First-principles data

1. Zr2W2C3 (R-3m): HISS calculated band gap 0.00 eV
2. In2Ga2NSb3 (Cm), at 3 GPa: r2SCAN average DOS within approximately ±0.2 eV of the Fermi level 0.084 states/eV per atom